First-principles data

YPdBC (No. 129), (100) slab, thickness t = 5.6 Å
functional: BEEF-vdW
work function Φ: 4.07 eV

KLiO (No. 64)
functional: DFT-PBEsol
computed minimum direct band gap: 2.601 eV

BaZnGa2Al (I-4m2)
functional: DFT-PBEsol
DOS within ~0.4 eV of EF: 0.338 states/eV per atom

Pt2Co5Rh3Ni6 (C2)
functional: DFT (r2SCAN)
DOS within ~0.4 eV of EF: 0.951 states/eV per atom
DOS spin polarization near EF: -66.04 %
largest local spin magnetic moment μ_spin: 2.137 Bohr magnetons
energy relative to the composition-weighted average of PtCo4Ni3 and PtRh4Ni3 in their Pmm2 forms: -11.93 meV per atom

Hf2SeTe3 (No. 6)
functional: HSE06+D3(BJ)
remark: doubtful: it includes the strain energy of another functional's geometry
formation energy from the elements: -1.10 eV atom⁻¹

TaNb14Sn (No. 123), neutral vacant niobium site (site 1 of 5), 32-atom supercell
functional: r²SCAN+SOC
DOS within ~0.4 eV of EF: 1.097 states/eV per atom

Be2ZnHgS4 (No. 6)
functional: DFT-PBEsol
directionally averaged hole effective mass (harmonic mean): 0.862 m_e
G_Hill: 38.92 GPa
VRH Young's modulus: 100.4 GPa
maximum zone-centre vibrational frequency of the computational cell: 582.6 cm-1
energy relative to the composition-weighted average of BeZnS2 and BeHgS2 in their Pmn21 forms: 6.658 meV per atom
Hill-averaged Poisson ratio: 0.290

CaPd4Bi2 (P42/mnm), (100) surface, 4.0 Å film
functional: hybrid DFT (HSE06)
remark: doubtful: it includes the strain energy of another functional's geometry
surface formation energy: 0.96 J/m^2

Cs2NaFeCl6 double perovskite (Fm-3m), (110) surface, 14.5 Å film
functional: r²SCAN+rVV10
EA: 5.44 eV

Ga4Al4Te3Se5 (No. 156), phosphorus replacing tellurium (site 1 of 3), on 1 of 9 sublattice sites
functional: r²SCAN+D3(BJ)
substitution energy: 1.00 eV

TiAu4 (I4/m), (100) surface, 6.5 Å film
functional: DFT (r2SCAN)
surface formation energy: 1.64 J/m^2

FeRuPd6Ni4 (No. 12)
functional: DFT (r2SCAN)
net magnetic moment μ: 0.90 μB/atom

VOs (No. 221), neutral vacant vanadium site, 32-atom cell, Os-rich growth conditions
functional: SCAN+rVV10
remark: doubtful: it includes the strain energy of another functional's geometry
E_form: 1.03 eV

Sc2PdCu2 (I4/mmm), (110) surface, 11.6 Å film
functional: DFT (r2SCAN)
work function Φ: 3.79 eV

Cd3Hg3SeTe5 (No. 156)
functional: Stillinger-Weber (force field)
G_Hill: 17.67 GPa
VRH Young's modulus: 46.73 GPa
single-crystal elastic constant C11: 69.13 GPa
single-crystal elastic constant C12: 33.12 GPa
single-crystal elastic constant C13: 29.51 GPa
single-crystal elastic constant C33: 71.46 GPa

Ba2In4GeSn3 (No. 115)
functional: rev-vdW-DF2
DOS within ~0.4 eV of EF: 0.383 states/eV per atom

Z phase (TaCrN), (100) slab, thickness t = 4.5 Å
functional: DFT-PBEsol
remark: doubtful
DOS within ~0.2 eV of EF: 0.744 states/eV per atom
DOS spin polarization near EF: 14.38 %
largest local spin magnetic moment μ_spin: 2.057 Bohr magnetons

cobalt sesquiselenide, (0001) thin film, thickness of about 10 Å, with substitution of the outermost Co by Cr
functional: DFT-PBEsol
remark: doubtful: the cells may differ in a second way, such as a distortion that only some of them made, so their differences needn't come from the stated change
average nearest-neighbor distance: 2.349 angstrom
thickness t measured between outermost atomic centres: 7.936 angstrom
shortest interatomic distance between a substituted site and the remainder of the film: 2.426 angstrom

Al3B2As5 (No. 160), (11-20) slab, thickness t = 7.5 Å
functional: rev-vdW-DF2
remark: doubtful: it includes the strain energy of another functional's geometry
surface formation energy: 0.70 J/m^2

Li3Si (Immm)
functional: DFT (LDA)
V/N: 13.7 Å³ per atom

GaAl3B2As6 (No. 156), selenium replacing arsenic (site 3 of 6), on 1 of 24 sublattice sites
functional: DFT-PBEsol
remark: doubtful
substitution energy: -0.06 eV

MgZn7SeTe7 (No. 8)
functional: DFT (r2SCAN)
a-axis lattice constant: 29.24 angstrom
b: 4.309 angstrom
unit cell dimension c: 7.454 angstrom

RhMnSe4 (P2/m), sheet, 1 layer
functional: r²SCAN+rVV10
formation energy from the elements: -0.45 eV atom⁻¹

CdZn2Te3 (No. 20), gallium replacing zinc (site 2 of 2), on 1 of 8 sublattice sites
functional: hybrid DFT (HSE06)
computed largest energy gap near the Fermi level: 1.136 eV
computed HOMO-LUMO gap: 0.000 eV

GeSi15 (Pmm2), neutral Si vacancy (site 3 of 11), 32-atom cell, Ge-rich
functional: hybrid DFT (HSE06)
remark: doubtful: it includes the strain energy of another functional's geometry
E_form: 4.21 eV

4H-elemental silver (No. 194), lithium on a lattice site (site 2 of 2), on 1 of 36 sublattice sites
functional: hybrid DFT (HSE06)
DOS within ~0.4 eV of EF: 0.238 states/eV per atom

WPtAl (No. 119)
functional: hybrid DFT (HSE06)
DOS within ~0.4 eV of EF: 0.344 states/eV per atom

Ta3NbO6 (No. 2)
functional: DFT-PBEsol
remark: doubtful
electron band mass: 1.60 m_e

BaCaCuO3 (No. 12), (100) slab, thickness t = 18.6 Å
functional: DFT-PBEsol
surface formation energy: 0.57 J/m^2

LaCoBN (No. 129), aluminum replacing boron, on 1 of 8 sublattice sites
functional: vdW-DF-C09
DOS within ~0.4 eV of EF: 0.370 states/eV per atom

Be2Pb2PAs3 (No. 5)
functional: DFT (r2SCAN)
formation energy from the elements: -0.11 eV atom⁻¹

InGa7Te4S4 (No. 156), arsenic replacing tellurium (site 2 of 4), on 1 of 12 sublattice sites
functional: HSE06+D3(BJ)
computed largest energy gap near the Fermi level: 0.349 eV
computed HOMO-LUMO gap: 0.000 eV